{"compound": "cubic BaMoO3", "method": "HSE06 hybrid DFT", "density of states within about 0.2 eV of the Fermi level [states/eV per atom]": 0.305}